First-principles data

When the (100) facet of ordered Sn0.5Si0.5O2 in Pmn21 (4.4 Å film) is calculated with PBE+D3(BJ), the ionization energy is 6.7 eV. When the (10-10) surface of MgZnSe2 in R-3m (6.6 Å film) is calculated with revPBE+D3(BJ), the ionization energy is 4.7 eV.